Calculated properties

formula, case, functional, remark, result
an O vacancy with added 2 H near the interface of amorphous HfO2 on amorphous InGa3Zn2O8, 2.5 Å into the amorphous InGa3Zn2O8 from interface 1, HSE06, one site in one model; the glass itself may hold the carrier; the passivant doesn't stay bonded at the defect; includes a wider rearrangement of the stack; this method missed its lab check, "ε(+4/+2) − E_VBM, a-InGa₃Zn₂O₈ 2.80 eV"
oxygen-vacancy–sulfur complex near the interface of an amorphous Al₂O₃ film on amorphous InGa₃Zn₂O₈, 0.3 Å into the amorphous InGa3Zn2O8 from interface 1, TASK, one site in one model; the glass itself may hold the carrier; includes a wider rearrangement of the stack; the same calculation in HSE06 missed its lab check, "ε(+2/0) − E_VBM, a-InGa₃Zn₂O₈ 0.35 eV"